[r2SCAN meta-GGA] TaNbPtAu (P4mm): mean atomic volume = 17.2 Å³/atom
[r2SCAN meta-GGA] CaTlLiF6 (No. 102): mean atomic volume = 14.1 Å³/atom